Simulation summary

| Crystal | Space group | Case | Functional | Work function [eV] |
|---|---|---|---|---|
| 2H-SrNiO3(10-12) | - | 2 O termination above SrO | r2SCAN+U | 5.3 |
| Cr3Pt(100) | Pm-3n | half a plane of Cr termination above Cr2Pt | r²SCAN | 4.3 |
| Ag3AsSe4 | I-42m | (110) surface, ending in AgAsSe2 over Se | r2SCAN+rVV10 | 5.8 |
| La2PdAu3Ge4(001) | P4mm | half a plane of La termination above Ge | r²SCAN | 2.5 |
| Y2MoCrSi2C(20-1) | Cm | half a plane of Y termination above Cr | r²SCAN | 3.5 |
| LaMgCu2(10-11) | P6_3/mmc | Mg termination above La | r²SCAN | 2.9 |
| PtSe(10-110) | R-3m | half a plane of Se termination above Pt | r2SCAN+rVV10 | 5.3 |